* molybdenum rhenium sulfide MoReS4 (Cm), two-dimensional crystal, 2-layer stack: r²SCAN+rVV10+SOC (remark: doubtful) ionization energy 4.9 eV
* yttrium tin telluride Y4SnTe4 (C2/m), (010) surface, 4.3 Å slab: r²SCAN+SOC ionization energy 4.6 eV